Calculated properties

DFT-HSE06 run on monoclinic Ga2O3, magnesium dopant on a gallium site next to a calcium dopant on a gallium site (Mg_Ga–Ca_Ga), lowest-energy structure taken separately for each charge (remark: the pair may not be bound; the supercell may bias an open shell's anisotropy; a charge isn't stable at this strain; not checked against measurements) finished: CTL (-1/-2) referenced to the valence band edge, +2% in-plane biaxial strain on (001) = 1.047 eV
DFT-HSE06 run on 4H-SiC in P63mc, S on C's site next to a vacancy of C, in its lowest form at each charge (remark: its two charges lie on unlike sites or axes; a charge isn't stable at this strain; not checked against measurements) finished: CTL (+1/0) referenced to the valence band edge, +2% in-plane biaxial strain on (001) = 1.419 eV